Q: What does DFT-r2SCAN give for Sn8AgSr4 (Pmm2, #25)?
A: The N(EF) is 0.52 per eV per atom.

Task: estimate the DFT-r2SCAN result for Al3PdY3Ge2 (P-62m, #189).
Answer: N(EF) 0.37 per eV per atom